NaY3SiS7 (P63), neutral Si interstitial, 24-atom cell, from the pure elements / DFT (PBEsol) / defect formation enthalpy ΔHf: 3.4 eV
RuNiCu8Al2 (P3m1), neutral Ru-on-Cu antisite (site 8 of 8), 36-atom cell, from the pure elements / r2SCAN+SOC / defect formation enthalpy ΔHf: 0.0 eV
Ga6As5Sb (Pm), neutral As vacancy (site 2 of 5), 48-atom cell, from the pure elements / r2SCAN+D3(BJ)-ATM / defect formation enthalpy ΔHf: 3.6 eV
Mo₂VReTe₈ (molybdenum vanadium rhenium telluride) (#44), neutral Te vacancy (site 2 of 4), 24-atom cell, from the pure elements / DFT (r2SCAN) (remark: doubtful: it includes the strain energy of another functional's geometry) / defect formation enthalpy ΔHf: 1.7 eV
La-Cu-Zn compound La₄CuZn (#123), neutral Cu on the Zn site, 24-atom cell, from the pure elements / hybrid DFT (HSE06) (remark: doubtful: it includes the strain energy of another functional's geometry) / defect formation enthalpy ΔHf: 0.5 eV
Sr2Rh3Pt (R-3m), neutral Rh vacancy, 24-atom cell, from the pure elements / DFT (PBEsol) / defect formation enthalpy ΔHf: 1.2 eV
La₂RhPtP₂ (lanthanum rhodium platinum phosphide) (#156), neutral La vacancy, 54-atom cell, from the pure elements / PET-MAD-S 1.6 (machine-learned potential) / defect formation enthalpy ΔHf: 4.4 eV
Y-Ga-Al compound Y₆Ga₂Al (#189), neutral Y vacancy (11-fold site), 27-atom cell, from the pure elements / r2SCAN+SOC (remark: doubtful: it includes the strain energy of another functional's geometry) / defect formation enthalpy ΔHf: 1.9 eV
Ti-Ta-Nb-Ru compound Ti₃Ta₂NbRu₆ (#99), neutral Nb on the Ti site (site 1 of 3), 24-atom cell, from the pure elements / DFT (PBEsol) / defect formation enthalpy ΔHf: 1.3 eV
Rh-Pt compound Rh₂Pt (#62), neutral Rh on the Pt site, 24-atom cell, Rh-rich / r2SCAN+SOC (remark: doubtful: it includes the strain energy of another functional's geometry) / defect formation enthalpy ΔHf: 0.0 eV
Ba₂LaZrO₆ (barium lanthanum zirconium oxide) (#12), neutral Zr on the Ba site, 30-atom cell, from the pure elements / DFT (r2SCAN) / defect formation enthalpy ΔHf: -5.4 eV
Ba2HgS3 (Pnma), neutral S vacancy (site 2 of 3), 48-atom cell, from the pure elements / r2SCAN+SOC (remark: doubtful: it includes the strain energy of another functional's geometry) / defect formation enthalpy ΔHf: 2.1 eV
Nb₃SiN (#63), neutral interstitial B, 30-atom cell, from the pure elements / r2SCAN+SOC (remark: doubtful: it includes the strain energy of another functional's geometry) / defect formation enthalpy ΔHf: 2.0 eV
Ba₂SrTi₃O₉ (barium strontium titanium oxide) (#35), neutral O vacancy (site 2 of 4), 30-atom cell, from the pure elements / MACE-MPA-0 (machine-learned potential) / defect formation enthalpy ΔHf: 5.0 eV
Be4B (P4/nmm), neutral B-on-Be antisite (11-fold site), 40-atom cell, B-rich / PET-OMat-S (machine-learned potential) / defect formation enthalpy ΔHf: 1.0 eV
Na₂LaTlI₆ (sodium lanthanum thallium iodide) (#146), neutral I vacancy (site 2 of 2), 30-atom cell, from the pure elements / hybrid DFT (HSE06) (remark: doubtful: it includes the strain energy of another functional's geometry) / defect formation enthalpy ΔHf: 3.2 eV
NaTlS₃ (sodium thallium sulfide) (#8), neutral Na vacancy, 30-atom cell, from the pure elements / DFT (PBEsol) / defect formation enthalpy ΔHf: 2.3 eV
Cr-Rh compound Cr₈Rh (#139), neutral Cr vacancy (14-fold site), 27-atom cell, Rh-rich / DFT (PBEsol) / defect formation enthalpy ΔHf: 2.6 eV
LiCa₂NSe (#123), neutral interstitial Xe, 40-atom cell, from the pure elements / hybrid DFT (HSE06) (remark: doubtful: it includes the strain energy of another functional's geometry) / defect formation enthalpy ΔHf: 6.7 eV
Ta₆NbVC₄ (tantalum niobium vanadium carbide) (#156), neutral C vacancy (site 2 of 4), 48-atom cell, from the pure elements / DFT (r2SCAN) / defect formation enthalpy ΔHf: 3.1 eV
BeHgGeSe₄ (#82), neutral Hg vacancy, 35-atom cell, from the pure elements / MACE-MPA-0 (machine-learned potential) / defect formation enthalpy ΔHf: 1.3 eV
VTaO₄ (vanadium tantalum oxide) (#119), neutral Ta vacancy, 30-atom cell, from the pure elements / r2SCAN+D3(BJ) (remark: doubtful: it includes the strain energy of another functional's geometry) / defect formation enthalpy ΔHf: 5.8 eV
Ti-Mn compound TiMn₂ (#227), neutral Ti vacancy, 24-atom cell, Mn-rich / DFT (PBEsol) / defect formation enthalpy ΔHf: 3.4 eV
Hf₂ZrVSe₈ (hafnium zirconium vanadium selenide) (#10), neutral Hf vacancy (site 1 of 2), 24-atom cell, from the pure elements / PET-OMat-S (machine-learned potential) (remark: doubtful: it includes the strain energy of another functional's geometry) / defect formation enthalpy ΔHf: 5.8 eV